DFT results

| Compound | Symmetry | Theory | Distance between the nearest zirconium and cobalt atoms [Å] | Distance between the nearest zirconium and ruthenium atoms [Å] |
|---|---|---|---|---|
| Co2RuZr3 | P4/mmm, tetragonal | DFT (r2SCAN) | 2.78 | 2.81 |